First-principles data

Q: What does DFT (PBE) give for a neutral vacancy on the C sublattice (V_{C}) (site 3 of 6) in SnSi5C6 in P3m1, #156 (supercell size: 48 atoms)?
A: The avg. 1NN radial relaxation around the defect (+ outward, − inward) is -0.063 Å and the greatest distance moved by any host atom is 0.119 Å.

Task: estimate the SevenNet-0 (machine-learned potential) result for a neutral vacancy on the Al sublattice (V_{Al}) (12-fold site) in AgCuAl3 in P3m1, #156 (30-atom simulation cell, with respect to the elemental phases).
Answer: E_f 0.1 eV

Task: estimate the r2SCAN meta-GGA result for a substitutional Ga impurity at the Al site (Ga_{Al}) (site 7 of 7) in Al13Os4 in C2/m, #12 (7.69% Ga doping).
Answer: unit cell dimension a 17.55 Å, lattice parameter b 4.217 Å, lattice constant c 7.788 Å, average nearest-neighbor distance at the 12-coordinate dopant site 2.741 Å and atomic volume change ΔΩ/Ω_0 0.070 %

Task: estimate the MACE-MPA-0+D3(BJ) (machine-learned potential) result for ordered Hf0.25Zr0.75PI in P3m1, #156.
Answer: ΔH_f -0.9 eV atom⁻¹